Simulation summary

Calculations on an O atom (bonded to 3 In and 1 Ga at 2.02 to 2.25 Å) in a-InGaZnO (In:Ga:Zn = 3:2:1) (defect-free, melt-quenched sample 4) with LAK on r²SCAN geometries (remark: such values missed their lab check; a learned potential made the glass) yield a ¹⁷O quadrupolar coupling constant C_Q of -2.27 MHz.